First-principles data

| Compound | Space group | Case | Method | Energy of substitution [eV] |
|---|---|---|---|---|
| zircon-type ScVO4 | I41/amd | Nb substituting for V, 1 in 6 | PET-MAD-S 1.6 (machine-learned potential) | -0.2 |